Simulation summary

crystal, system, functional, remark, CBM depth below vacuum [eV]
Ga₂SeS, two-dimensional (2D) nanosheet, PBEsol, doubtful, 3.63
SnBr₂, two-dimensional (2D) nanosheet, r²SCAN, -, 4.06
Pt3S3Te2Se, "sheet, +1% biaxial strain in its plane", LDA, doubtful, 4.15
GaTe, sheet, r²SCAN, -, 3.70
Sn₂SO, "two-dimensional (2D) nanosheet, both in-plane lattice constants changed by +2%", PBEsol, doubtful, 3.62
W₂Se₃Te, "two-dimensional (2D) nanosheet, both in-plane lattice constants changed by -2%", LDA+SOC, doubtful, 4.07
W2Mo2Se3STe4, "sheet, +0.5% biaxial strain in its plane", r²SCAN, doubtful, 4.42
PbS, "two-dimensional (2D) nanosheet, fixed SnS cell", PBEsol, -, 2.79
PbSn₃O₄, "two-dimensional (2D) nanosheet, uniaxial strain of +2.4% parallel to the shortest primitive vector", HSE06@PBE, doubtful, 1.99
SnSb₂Se₂Te₂, two-dimensional (2D) nanosheet, rVV10, doubtful, 4.54
Ga4Se3S, sheet, HSEsol, -, 3.49
WTe₂, two-dimensional (2D) nanosheet, PBEsol, -, 3.54
TiSnS4, sheet, revPBE, -, 6.24
Pt₃GeSe₄, two-dimensional (2D) nanosheet, HSE06@PBE, "doubtful: the step to a band edge, which was taken from another method's bands, may not hold here", 5.26
B₂PN, "two-dimensional (2D) nanosheet, both in-plane lattice constants changed by -3%", AM05, -, 3.09
ZrPtS4, sheet, WC, -, 5.23
WReS₂Se₂, two-dimensional (2D) nanosheet, r2SCAN+D3(BJ)-ATM+SOC, doubtful, 4.07
P, two-dimensional (2D) nanosheet, MS2, -, 4.00
WMoSe4, "sheet, +0.5% biaxial strain in its plane", PBEsol, -, 3.73
ZrTiSnSe₆, "two-dimensional (2D) nanosheet, both in-plane lattice constants changed by +2.4%", LAK, -, 5.42
HfZrS4, sheet, LAK, -, 5.14
CdF₂, two-dimensional (2D) nanosheet, PBE+D3, -, 5.00
HfZrSe4, "sheet, -1.2% uniaxial strain in its plane, at right angles to a shortest lattice vector", HSEsol, -, 5.05
InTe, "two-dimensional (2D) nanosheet, uniaxially strained in-plane by +0.5%, normal to a shortest lattice vector", revPBE+SOC, -, 3.95
BiSbSe₂Te, "two-dimensional (2D) nanosheet, uniaxial strain of +2% parallel to the shortest primitive vector", PBEsol, -, 4.87
CoPS4, sheet, LDA, -, 4.94
ZrAsBr, "two-dimensional (2D) nanosheet, in-plane uniaxial ε = +2.4%, ⊥ shortest lattice translation, other dimensions kept constant", PBE0@PBE, doubtful, 2.78
Ga₂Te₂ClI, "two-dimensional (2D) nanosheet, both in-plane lattice constants changed by +0.75%", PW91, doubtful, 4.08
WMoS4, "sheet, +1% biaxial strain in its plane", HSE06, -, 4.18
PtSe₂, two-dimensional (2D) nanosheet, PBE, -, 4.36
GaSe, two-dimensional (2D) nanosheet, PBEsol, -, 3.78
WMoTe₄, "two-dimensional (2D) nanosheet, both in-plane lattice constants changed by -2%", PBEsol, -, 3.63